Computed values

BiCrMoSb₃ in Pm, +2.4% uniaxial strain along [100]; PBEsol; distance from Mo to its farthest first-shell neighbor 2.811 Å; average transverse strain -0.321 %
GeMo₂Si₃ in Amm2; r²SCAN; distance from Mo to its farthest first-shell neighbor 2.708 Å
Mo2SeTe3 in Pm, +2% biaxial strain in the (001) plane; r2SCAN+D3(BJ); distance from Mo to its farthest first-shell neighbor 2.935 Å; relative change in the (001) interplanar spacing -2.344 %
Mo₂S₃ in P2₁/m, -1.2% biaxial strain in the (100) plane; PBE; distance from Mo to its farthest first-shell neighbor 2.838 Å; relative change in the (100) interplanar spacing 0.793 %
WMo4As3P2 in Cm, -2% biaxial strain in the (010) plane; PBE; distance from Mo to its farthest first-shell neighbor 2.549 Å; relative change in the (010) interplanar spacing 1.955 %
B₂MnMoW in Cmmm, -2.25% biaxial strain in the (001) plane; PBEsol; distance from Mo to its farthest first-shell neighbor 2.323 Å; relative change in the (001) interplanar spacing 2.084 %
C₆Mo₅W in Amm2; PBEsol; distance from Mo to its farthest first-shell neighbor 2.190 Å
C₅Mo₂W₃ in Cm, -0.75% biaxial strain in the (100) plane; PBEsol; distance from Mo to its farthest first-shell neighbor 2.199 Å; relative change in the (100) interplanar spacing 0.451 %
Ga₄Mo in Immm; PBEsol; distance from Mo to its farthest first-shell neighbor 2.822 Å
Mo₄Si₈Ti₃Zr in C2, -2.25% uniaxial strain along [100]; PBEsol; distance from Mo to its farthest first-shell neighbor 2.988 Å; average transverse strain 0.896 %
MoNbO₅ in Amm2, -1% uniaxial strain along [001]; PBEsol; distance from Mo to its farthest first-shell neighbor 2.065 Å; average transverse strain 0.278 %
GeMoSi₃Ti₃ in Pmm2; r²SCAN; distance from Mo to its farthest first-shell neighbor 2.914 Å
HfMoN₄Nb₂ in Cm, +0.75% uniaxial strain along [001]; PBE; distance from Mo to its farthest first-shell neighbor 2.195 Å; average transverse strain -0.193 %
Nb2WMo2 in C2/m, +1.2% uniaxial strain along [010]; PBEsol; distance from Mo to its farthest first-shell neighbor 3.234 Å; average transverse strain -0.397 %
Mo3ReS8 in Imm2; PBE+D3(BJ); distance from Mo to its farthest first-shell neighbor 2.438 Å
Mo₃Te₈W in Imm2, -0.5% uniaxial strain along [001]; rev-vdW-DF2; distance from Mo to its farthest first-shell neighbor 2.732 Å; average transverse strain 0.097 %